Calculated properties

[GGA-PBEsol] Bi2SbTe (space group R-3m), (11-20) surface, 13.8 Å film: electron work function = 4.1 eV